Calculated properties

When interstitial He in GdV3O6 (C2/m) is calculated with r²SCAN, the E_b of one added He atom is -0.47 eV, the relaxation volume of one He interstitial is 2.2 Å^3 and the net cell magnetic moment change ΔM for one added He atom is 0.00 Bohr magnetons.